PBE0-D3(BJ) on r2SCAN+rVV10 geometries predicts that the reaction Al-N + HCl → Al-Cl + H-N of one molecule with one Al-N bond in amorphous-phase Al3O3N (at one 1.89 Å bond picked as typical, with the attacked Al bonded to 2 O and 2 N, and the leaving N to 4 Al at angles of 95°, 105° and 127° to the bond) (remark: a learned potential made the glass) has a computed Γ-point band gap of the cell before the molecule is introduced of 5.47 eV.

LAK ΔSCF on r2SCAN geometries predicts that a hydroxyl's O at interstitial H (charge -1; with two electrons trapped on metals) in a-InGaZnO (In:Ga:Zn = 4:1:1) (remark: a learned potential made the glass; without the cell's charged background, about 0.2 eV higher per unit of positive charge; some sites may ionize in a larger cell; some sites aren't minima in HSE06; most sites include a lasting rearrangement of the glass; most sites are probably less stable than at charge +1) has a mean O 1s core-level binding-energy shift over 30 sites (relative to the O mean in the defect-free film) of 1.33 eV, an O 1s binding energy minus its mean over O atoms in the defect-free film, lowest of 30 sites of 0.53 eV, an O 1s binding energy minus its mean over O atoms in the defect-free film, highest of 30 sites of 2.91 eV, a mean shift in O 1s core-electron binding energy (ΔCEBE) across the 7 sites whose first coordination shell is 2 In, measured from the O average in the defect-free film of 1.06 eV, a ΔEB(O 1s) averaged over the 7 sites with a first coordination shell of 2 In and 1 Zn, measured from the mean O value in the film without defects of 1.29 eV and a mean shift in O 1s core-electron binding energy (ΔCEBE) across the 7 sites whose first coordination shell is 3 In, measured from the O average in the defect-free film of 1.39 eV.

DD-RSH-CAM predicts that As on Ge's site in Ge4SeS3 (space group P-1) (an ordered alloy, on the 2i site with 2 S + 1 Se neighbours at a mean 2.47 Å) (remark: this method missed its lab check) has a (1+/1-) CTL above the VBM of 1.04 eV and a (1+/1-) CTL below the CBM of 0.53 eV.

r2SCAN+rVV10 gives the band of the rock of CH3 bonded to N (the 3rd highest in wavenumber of 4 such; 2 modes per cell) at the reacting site after the step Hf-O-H* + SiH(NMe2)3 → Hf-O-SiH(NMe2)2* + HNMe2 (earlier: HfCl4 binds at O-H and loses Cl as HCl, then H2O replaces the grafted group's Cl with OH, releasing HCl (three times)) on OH-terminated α-cristobalite SiO2(101) with 4.9 single Si-OH groups per nm² (1.6 nm² cell) (remark: such values missed their lab check in r2SCAN+rVV10; the product may have lower forms) an intensity-weighted average harmonic wavenumber of 1170 cm⁻¹ and a harmonic wavenumber after deuteration (H → D) of 939 cm⁻¹.

ωB97X-D3(BJ) gives the SnCl2 + HBr → SnBrCl + HCl TS (protolysis, gas phase) (singlet path) a magnitude of ν_imag of 418 cm⁻¹ and a sum of Hirshfeld charges on the atoms of the first reactant of -0.01 e.

r2SCAN+rVV10 gives α-In2Se3-type Al2SeTe2 QL, atomic order Te-Al-Se-Al-Te (bottom first) (in a form with sixfold metals and the middle anion centred (AbCaB), on its own relaxed lattice) (remark: not checked against measurements) a relative energy with respect to the polar structure of 526.74 meV per 5-atom cell.

rev-vdW-DF2//r2SCAN+rVV10 gives the etch step (*C)3Si• + CF4(g) → (*C)3SiF + CF3(g) (the dangling bond taking F from CF4) on (0001)-oriented 4H-SiC in which every outermost silicon atom carries one hydrogen atom (0.98 nm² cell) (remark: not checked against measurements; on the hexagonally stacked one of this polytype's two terraces) an adsorption energy E_ads before reaction (negative = exothermic) of -0.13 eV, a ΔE_rxn with reactants and products at infinite separation of -0.99 eV, a final-state energy relative to the separated reactants (products still adsorbed) of -1.15 eV and an energy required to desorb the volatile reaction product of 0.16 eV.

harmonic transition-state theory on RPBE//rev-vdW-DF2 gives CH3N(CH2)CH2* → CH2N(CH2)CH2* + H* on Al/Cu-terminated η2-CuAl(001) (axes b < c < a) a log10 k_fwd (s⁻¹) at 200 °C of 0.8, a log10 k_fwd (s⁻¹) at 300 °C of 3.0, a log10 k_fwd (s⁻¹) at 400 °C of 4.6 and a common logarithm of the rate constant of the back reaction in s⁻¹ per site, at 300 °C and unit coverages of 7.6.

r2SCAN with semicore states gives an O atom (bonded to 1 Ga and 2 Zn at 1.83 to 1.94 Å) in amorphous Ga-Zn-O with Ga:Zn = 1:5 (defect-free, quenched sample 5) (remark: such values missed their lab check; a learned potential made the glass) a ¹⁷O quadrupole coupling C_Q (eQV_zz/h) of 3.37 MHz.

LAK on r2SCAN geometries predicts that an O atom (bonded to 2 Ga and 1 Zn; 2.77 Å from the defect) at interstitial H (charge +1; as a hydroxyl; nearest metals Zn at 2.3 Å, Ga at 2.4 Å, Zn at 2.5 Å, Ga at 2.7 Å and Ga at 3.2 Å) in amorphous Ga-Zn oxide (Ga:Zn = 2:1) (remark: such values missed their lab check; a learned potential made the glass; includes a lasting rearrangement of the glass) has a ¹⁷O quadrupole coupling C_Q (eQV_zz/h) of 5.27 MHz.

r2SCAN+rVV10 predicts that rock salt ZnO with Li on 25% of the cation sites and Ga on 25% of the cation sites (stress-free, one quasi-random Zn24Li12Ga12O48 cell) has an average volume per cation of 18.44 Å³.

RPBE gives F trapped at a vacancy in Co (space group P63/mmc) (ferromagnetic, F next to 9 Co, including the vacancy's formation, F taken from F2 gas) (remark: not checked against measurements) an E_sol (no ZPE) of 0.74 eV and an E_sol (with ZPE) of 0.74 eV.